DFT results

Co substituting for Ru at the Σ7 (321)[-111] symmetric tilt grain boundary in CsCl-type RuAl, 3.0 solute atoms per nm² by PBEsol (remark: the functionals differ on the solute's moment) => μ(Co solute) 0.00 Bohr magnetons
Co at a (11-23)[1-100] STGB in hcp Ru, substituting for Ru, 1.21 solute atoms per nm² by LDA (remark: the functionals differ on the solute's moment) => μ(Co solute) 0.00 Bohr magnetons